{"formula": "ordered BeGeP0.5Sb0.5As", "sg": "C2", "xc": "PBEsol", "shear modulus (Hill average) [GPa]": 51.04, "Young's modulus (Hill average) [GPa]": 124.2, "highest zone-centre vibration of the computed cell [cm⁻¹]": 588.9, "energy of mixing from Be2Ge2PAs3 and Be2Ge2PSb3 in the C2 structure [meV/atom]": 9.096, "Poisson's ratio (Hill average)": 0.217, "longitudinal speed of sound in a polycrystal [km/s]": 5.434}
{"formula": "Ag3Sb", "sg": "P63/mmc", "xc": "MACE-MPA-0 (machine-learned potential)", "shear modulus (Hill average) [GPa]": 17.51, "Young's modulus (Hill average) [GPa]": 48.61, "elastic constant C11 [GPa]": 94.26, "elastic constant C12 [GPa]": 63.30, "elastic constant C13 [GPa]": 60.15, "elastic constant C33 [GPa]": 97.30}
{"formula": "ordered Mg0.4Hg0.2Zn0.4Se", "sg": "R3m", "xc": "PET-OMat-S (machine-learned potential)", "shear modulus (Hill average) [GPa]": 18.22, "Young's modulus (Hill average) [GPa]": 48.42, "elastic constant C11 [GPa]": 75.03, "elastic constant C12 [GPa]": 33.34, "elastic constant C13 [GPa]": 30.67, "elastic constant C33 [GPa]": 85.98}
{"formula": "Ag2Cu7", "sg": "Immm", "xc": "PET-OMat-S (machine-learned potential)", "shear modulus (Hill average) [GPa]": 29.32, "Young's modulus (Hill average) [GPa]": 81.48, "Poisson's ratio (Hill average)": 0.389, "longitudinal speed of sound in a polycrystal [km/s]": 4.186, "transverse speed of sound in a polycrystal [km/s]": 1.782, "elastic Debye temperature [K]": 253.8}
{"formula": "ordered FePd2Se1.5S0.5", "sg": "Cm", "xc": "PET-OMat-S (machine-learned potential)", "shear modulus (Hill average) [GPa]": 40.74, "Young's modulus (Hill average) [GPa]": 109.2, "highest zone-centre vibration of the computed cell [cm⁻¹]": 385.0, "energy of mixing from FePd2Se2 and FePd2S2 in the Ibam structure [meV/atom]": 2.155, "Poisson's ratio (Hill average)": 0.340, "longitudinal speed of sound in a polycrystal [km/s]": 4.447}
{"formula": "CsRbInBiI6", "sg": "R3", "xc": "MACE-MPA-0 (machine-learned potential)", "shear modulus (Hill average) [GPa]": 4.43, "Young's modulus (Hill average) [GPa]": 11.81, "highest zone-centre vibration of the computed cell [cm⁻¹]": 106.1, "Poisson's ratio (Hill average)": 0.334, "longitudinal speed of sound in a polycrystal [km/s]": 2.056, "transverse speed of sound in a polycrystal [km/s]": 1.027}
{"formula": "NbV5IrAu", "sg": "Pmm2", "xc": "PET-OMat-S (machine-learned potential)", "shear modulus (Hill average) [GPa]": 82.93, "Young's modulus (Hill average) [GPa]": 218.7, "highest zone-centre vibration of the computed cell [cm⁻¹]": 336.5, "energy of mixing from V6IrAu and Nb6IrAu in the Pm-3 structure [meV/atom]": 40.23, "Poisson's ratio (Hill average)": 0.319, "longitudinal speed of sound in a polycrystal [km/s]": 5.471}
{"formula": "ordered ZnSi0.25Ge0.75O3", "sg": "P-1", "xc": "MACE-MPA-0 (machine-learned potential)", "shear modulus (Hill average) [GPa]": 104.8, "Young's modulus (Hill average) [GPa]": 267.6, "highest zone-centre vibration of the computed cell [cm⁻¹]": 714.3, "energy of mixing from ZnGeO3 and ZnSiO3 in the Pnma structure [meV/atom]": 3.771, "Poisson's ratio (Hill average)": 0.276, "longitudinal speed of sound in a polycrystal [km/s]": 7.416}
{"formula": "ordered Mg0.25Zn0.75S0.75Te0.25", "sg": "Pm", "xc": "PBEsol", "shear modulus (Hill average) [GPa]": 25.27, "Young's modulus (Hill average) [GPa]": 66.98, "Poisson's ratio (Hill average)": 0.325}
{"formula": "Hf4ZnInC2", "sg": "P-6m2", "xc": "PET-MAD-S 1.6 (machine-learned potential)", "shear modulus (Hill average) [GPa]": 83.70, "Young's modulus (Hill average) [GPa]": 204.3, "elastic constant C11 [GPa]": 265.9, "elastic constant C12 [GPa]": 58.23, "elastic constant C13 [GPa]": 56.89, "elastic constant C33 [GPa]": 224.8}
{"formula": "Mg3V2O8", "sg": "R-3m", "xc": "HSE06", "shear modulus (Hill average) [GPa]": 70.10, "Young's modulus (Hill average) [GPa]": 176.8, "elastic constant C11 [GPa]": 206.6, "elastic constant C12 [GPa]": 67.39, "elastic constant C13 [GPa]": 81.72, "elastic constant C33 [GPa]": 242.9}
{"formula": "ordered Hf0.5Ti0.5Nb2Ga3", "sg": "C2/m", "xc": "MACE-MPA-0 (machine-learned potential)", "shear modulus (Hill average) [GPa]": 54.01, "Young's modulus (Hill average) [GPa]": 144.4, "highest zone-centre vibration of the computed cell [cm⁻¹]": 237.4, "energy of mixing from TiNb2Ga3 and HfNb2Ga3 in the Cmmm structure [meV/atom]": 5.530, "Poisson's ratio (Hill average)": 0.336, "longitudinal speed of sound in a polycrystal [km/s]": 5.103}
{"formula": "YAgSnPbS4", "sg": "P2/m", "xc": "PBEsol", "shear modulus (Hill average) [GPa]": 26.90, "Young's modulus (Hill average) [GPa]": 71.51, "highest zone-centre vibration of the computed cell [cm⁻¹]": 288.6, "Poisson's ratio (Hill average)": 0.330, "longitudinal speed of sound in a polycrystal [km/s]": 4.209, "transverse speed of sound in a polycrystal [km/s]": 2.122}
{"formula": "GaAl2Te3", "sg": "C2/m", "xc": "MACE-MPA-0+D3(BJ) (machine-learned potential)", "shear modulus (Hill average) [GPa]": 13.44, "Young's modulus (Hill average) [GPa]": 33.59, "Poisson's ratio (Hill average)": 0.249}
{"formula": "CaZnSn", "sg": "Pnma", "xc": "MACE-MPA-0 (machine-learned potential)", "shear modulus (Hill average) [GPa]": 28.23, "Young's modulus (Hill average) [GPa]": 69.84, "Poisson's ratio (Hill average)": 0.237, "longitudinal speed of sound in a polycrystal [km/s]": 3.991, "transverse speed of sound in a polycrystal [km/s]": 2.343, "elastic Debye temperature [K]": 267.6}
{"formula": "BeZn3Se4", "sg": "P-43m", "xc": "PBEsol", "shear modulus (Hill average) [GPa]": 33.24, "Young's modulus (Hill average) [GPa]": 85.83, "elastic constant C11 [GPa]": 97.28, "elastic constant C12 [GPa]": 54.01, "elastic constant C44 [GPa]": 44.34, "Poisson's ratio (Hill average)": 0.291}
{"formula": "PdRh4Pt3Ag4", "sg": "Cm", "xc": "MACE-MPA-0 (machine-learned potential)", "shear modulus (Hill average) [GPa]": 59.96, "Young's modulus (Hill average) [GPa]": 160.2, "highest zone-centre vibration of the computed cell [cm⁻¹]": 200.2, "energy of mixing from RhPtAg and PdRhAg in the P2/m structure [meV/atom]": -3.364, "Poisson's ratio (Hill average)": 0.336, "longitudinal speed of sound in a polycrystal [km/s]": 4.242}
{"formula": "ordered Mg0.5Cd0.25Zn0.25Te", "sg": "R3m", "xc": "MACE-MPA-0 (machine-learned potential)", "shear modulus (Hill average) [GPa]": 13.42, "Young's modulus (Hill average) [GPa]": 35.88, "elastic constant C11 [GPa]": 57.87, "elastic constant C12 [GPa]": 27.19, "elastic constant C13 [GPa]": 23.43, "elastic constant C33 [GPa]": 66.02}
{"formula": "Mg2PtAl", "sg": "P63/mmc", "xc": "EAM (force field)", "shear modulus (Hill average) [GPa]": 13.42, "Young's modulus (Hill average) [GPa]": 37.04, "elastic constant C11 [GPa]": 93.45, "elastic constant C12 [GPa]": 74.71, "elastic constant C13 [GPa]": 43.06, "elastic constant C33 [GPa]": 42.11}
{"formula": "La2PtSi", "sg": "P21/m", "xc": "PET-OMAD-S (machine-learned potential)", "shear modulus (Hill average) [GPa]": 16.03, "Young's modulus (Hill average) [GPa]": 44.93, "highest zone-centre vibration of the computed cell [cm⁻¹]": 288.2, "Poisson's ratio (Hill average)": 0.401, "longitudinal speed of sound in a polycrystal [km/s]": 3.416, "transverse speed of sound in a polycrystal [km/s]": 1.389}
{"formula": "Ta2Ir5RuSi4", "sg": "I4/mmm", "xc": "r2SCAN", "shear modulus (Hill average) [GPa]": 137.8, "Young's modulus (Hill average) [GPa]": 356.6, "energy of mixing from TaRu3Si2 and TaIr3Si2 in the P4/mmm structure [meV/atom]": -75.21, "Poisson's ratio (Hill average)": 0.294, "longitudinal speed of sound in a polycrystal [km/s]": 5.534, "transverse speed of sound in a polycrystal [km/s]": 2.987}
{"formula": "Cu6TaVTe8", "sg": "P-4m2", "xc": "PBEsol", "shear modulus (Hill average) [GPa]": 22.41, "Young's modulus (Hill average) [GPa]": 55.67, "elastic constant C11 [GPa]": 66.26, "elastic constant C12 [GPa]": 21.12}
{"formula": "MgCuP", "sg": "P-62m", "xc": "PET-OMat-S (machine-learned potential)", "shear modulus (Hill average) [GPa]": 47.99, "Young's modulus (Hill average) [GPa]": 123.2, "elastic constant C11 [GPa]": 170.5, "elastic constant C12 [GPa]": 58.81, "elastic constant C13 [GPa]": 55.72, "elastic constant C33 [GPa]": 172.2}
{"formula": "Sr2LaTaO6", "sg": "C2/m", "xc": "MACE-MPA-0+D3(BJ) (machine-learned potential)", "shear modulus (Hill average) [GPa]": 46.23, "Young's modulus (Hill average) [GPa]": 123.5, "highest zone-centre vibration of the computed cell [cm⁻¹]": 743.4, "Poisson's ratio (Hill average)": 0.336, "longitudinal speed of sound in a polycrystal [km/s]": 5.397, "transverse speed of sound in a polycrystal [km/s]": 2.680}
{"formula": "Ti3WRu2", "sg": "P4/mmm", "xc": "PET-OMAD-S (machine-learned potential)", "shear modulus (Hill average) [GPa]": 76.99, "Young's modulus (Hill average) [GPa]": 204.5, "elastic constant C11 [GPa]": 328.7, "elastic constant C12 [GPa]": 141.6, "elastic constant C13 [GPa]": 128.0, "elastic constant C33 [GPa]": 333.9}
{"formula": "CdHg2S3", "sg": "Imm2", "xc": "Stillinger-Weber (force field)", "shear modulus (Hill average) [GPa]": 29.33, "Young's modulus (Hill average) [GPa]": 76.64, "Poisson's ratio (Hill average)": 0.306, "longitudinal speed of sound in a polycrystal [km/s]": 3.947, "transverse speed of sound in a polycrystal [km/s]": 2.086, "elastic Debye temperature [K]": 237.3}
{"formula": "Zr3Ta2AlC2", "sg": "P3m1", "xc": "SevenNet-0 (machine-learned potential)", "shear modulus (Hill average) [GPa]": 47.41, "Young's modulus (Hill average) [GPa]": 126.9, "elastic constant C11 [GPa]": 202.9, "elastic constant C12 [GPa]": 99.67, "elastic constant C13 [GPa]": 93.58, "elastic constant C33 [GPa]": 198.0}
{"formula": "Zr4O4Te3S", "sg": "I4mm", "xc": "MACE-MPA-0+D3(BJ) (machine-learned potential)", "remark": "doubtful: it relaxed to a cell whose proportions differ from the given one's by over 8%", "shear modulus (Hill average) [GPa]": 50.20, "Young's modulus (Hill average) [GPa]": 126.6, "highest zone-centre vibration of the computed cell [cm⁻¹]": 613.5, "energy of mixing from ZrOTe and ZrOS in the P4/nmm structure [meV/atom]": 37.46, "Poisson's ratio (Hill average)": 0.261}
{"formula": "ordered Hf0.4Zr0.2Ti0.4S2", "sg": "C2/m", "xc": "SevenNet-0+D3(BJ) (machine-learned potential)", "shear modulus (Hill average) [GPa]": 26.16, "Young's modulus (Hill average) [GPa]": 65.99, "Poisson's ratio (Hill average)": 0.261}
{"formula": "Cu2CdGeSTe3", "sg": "Cm", "xc": "PBEsol", "shear modulus (Hill average) [GPa]": 22.69, "Young's modulus (Hill average) [GPa]": 60.27, "Poisson's ratio (Hill average)": 0.328, "longitudinal speed of sound in a polycrystal [km/s]": 3.873, "transverse speed of sound in a polycrystal [km/s]": 1.960, "elastic Debye temperature [K]": 222.1}
{"formula": "MgLaAgSi2", "sg": "I-4m2", "xc": "PET-OMAD-S (machine-learned potential)", "shear modulus (Hill average) [GPa]": 42.58, "Young's modulus (Hill average) [GPa]": 108.4, "elastic constant C11 [GPa]": 133.0, "elastic constant C12 [GPa]": 48.04, "elastic constant C13 [GPa]": 56.57, "elastic constant C33 [GPa]": 127.2}
{"formula": "BaPd3O4", "sg": "Pm-3n", "xc": "MACE-MPA-0 (machine-learned potential)", "shear modulus (Hill average) [GPa]": 65.47, "Young's modulus (Hill average) [GPa]": 170.0, "elastic constant C11 [GPa]": 212.5, "elastic constant C12 [GPa]": 104.6, "elastic constant C44 [GPa]": 74.52, "highest zone-centre vibration of the computed cell [cm⁻¹]": 456.8}